Calculated properties

crystal	space group	method	remark	formation energy [eV/atom]
CaMoSe4	I41/a	PET-OMat-S (machine-learned potential)	-	-0.70
Hf4SnC2Se	P-6m2	vdW-DF	-	-0.96
CsK2Na2H5	C2/m	rev-vdW-DF2	doubtful: it includes the strain energy of another functional's geometry	-0.20
V4Au2CN	P-3m1	PET-OMAD-S (machine-learned potential)	-	-0.64
A15 vanadium-gallium	Pm-3n	AM05	-	-0.22
CdLu2SiO6	R-3	SevenNet-l3i5 (machine-learned potential)	-	-2.74
HfPdAgAl	F-43m	GGA-PBEsol	-	-0.51
Pd4Ag4AlGa	Cmmm	LDA	doubtful: it includes the strain energy of another functional's geometry	-0.43
Mg2TiSn	P4/mmm	MACE-MPA-0 (machine-learned potential)	-	-0.16
In3Al2N3Sb2	R3m	GGA-PBEsol	-	-0.06
SrMgSbH	P3m1	GGA-PBEsol	-	-0.69
Ti2AlC	R-3m	LDA	-	-0.72
Hf6MoW2Pd3	Cmmm	r²SCAN	-	-0.39
ZnAlPSe	R3m	r²SCAN	-	-0.79
BaCaZnMg	F-43m	vdW-DF-cx	-	-0.10
BaSrZnTeO6	Cm	HSE	-	-2.09
SrPdCl4	I4/mcm	r²SCAN	-	-1.74
CuAl3As2Se2	P-4m2	GGA-PBEsol	-	-0.51
WRu2Pd	P4/mmm	r²SCAN	-	0.02
SrCaPd2Au8	Imm2	r²SCAN	-	-0.51
GdSnO	P4/nmm	HSE	-	-2.21
Lu8Si5C	I-4	HSE	-	-0.65
TiTeSe	Cm	r²SCAN+D3(BJ)	-	-1.06
BaSr2Ga	P4mm	GGA-PBEsol	-	-0.20
BaSbAs	Amm2	GGA-PBEsol	-	-0.81
AcLu3O6	Cm	r²SCAN	-	-3.70
Be2CuInS4	I-42m	GGA-PBEsol	-	-0.77
ZrNbCN	Pmma	OFR2	-	-1.24
Ca2Cu2Sn	Cmmm	PET-OMat-S (machine-learned potential)	doubtful: it relaxed to a cell whose proportions differ from the given one's by over 8%	-0.34
Li2TlBiO4	I-42m	GAM	doubtful: it relaxed to a cell whose proportions differ from the given one's by over 8%	-1.12
Fe2InB2	Cmmm	LDA	not the ground state; doubtful: it includes the strain energy of another functional's geometry	-0.13
SiGeS2Se2	Imma	rVV10	-	-0.41